Simulation summary

According to LAK with a full core hole on r²SCAN geometries, an O atom (neighbours Ga at 1.87 Å (which has 4 O), Zn at 2.08 Å (4 O), Zn at 2.13 Å (4 O), In at 2.19 Å (6 O)) in InGaZnO4 in a low-density amorphous state at 5.24 g/cm³ (defect-free, quenched sample 2, 1 eV broadening, energy scale calibrated to ZnO's measured peak) (remark: such values missed their lab check; a learned potential made the glass) has an O K-edge absorption onset at a cross section of 0.25 Mb of 532.24 eV, an O K-edge XAS intensity-weighted average energy (IWAE, 528–548 eV) of 538.30 eV, an E_peak (O K-edge XAS, peak 1 of 3) of 534.2 eV, an O K-edge photoabsorption peak location (no. 2 of 3) of 536.4 eV and an O K-edge absorption peak energy (3rd of 3 peaks) of 538.7 eV.